We ran RPBE on Sc transport along the (11-21)/[1-100] symmetric tilt grain boundary in hexagonal close-packed Ru (remark: the same calculation in r2SCAN missed its lab check) and found that its E<sub>a</sub> along [1-100], with any defect formation energy included is 3.01 eV, its E<sub>a</sub> along [11-2-6], with any defect formation energy included is 3.01 eV, its minimum activation energy over directions, referenced to bulk diffusion is -1.45 eV and its Q<sub>gb</sub>,min − Q<sub>bulk</sub> + E<sub>seg</sub> is -2.00 eV.

We ran r2SCAN on B diffusion along the coincidence interface of Ru(0001) with β-Si3N4(0001) (matched at 25:3 surface cells, rotated by 30°, Si3N4 strained by 2.6% and 2.6%) (remark: this method missed its lab check; an idealized interface) and found that its E<sub>a</sub> along [2-1-10], with any defect formation energy included is 1.91 eV, its E<sub>a</sub> along [01-10], with any defect formation energy included is 1.91 eV, its minimum activation energy over directions, referenced to bulk diffusion is 0.16 eV and its Q<sub>gb</sub>,min − Q<sub>bulk</sub> + E<sub>seg</sub> is -1.69 eV.